DFT results

formula, space group, expt., functional, formation energy per atom [eV per atom]
Cu2CdCl4, "P-42m, no. 111", -, DFT-HSE06, -0.89
ScPt2Ga, "Fm-3m, no. 225", -, DFT-PBE, -0.95
Mn4CoNiPt2, "P4/mmm, no. 123", -, DFT-r2SCAN, -0.47
TiSn2O6, P42/mnm, -, DFT-PBE, -2.05
CsIn3O5, Pnma, -, DFT-r2SCAN, -1.80
double perovskite Sr2LaBiO6, -, -, DFT-r2SCAN, -2.59
MnNb2O6, R3, -, DFT-PBE, -2.35
K2MnVO5, "Ima2, no. 46", -, r2SCAN+U, -2.12
NaAgCl4, P21/c, -, HSEsol, -0.82
Li5Mn2CoP2H6, "C2/m, no. 12", -, DFT-r2SCAN, -0.48
KNaPdTe2, "Pmmn, no. 59", -, DFT-r2SCAN, -0.87
CsMgI3, Pm-3m, -, rev-vdW-DF2, -1.27
Ba2MgBiSb, "Cmc21, no. 36", -, DFT-HSE06, -1.05
VBr3, C2/m, "VBr3 (BiI3 type, R-3): formation enthalpy -447 kJ/mol", r2SCAN+U+rVV10, -1.04
RbNaPb2Se3, P1, -, r2SCAN+rVV10, -0.88
Be2B3, "I-4, no. 82", -, DFT-PBE, -0.03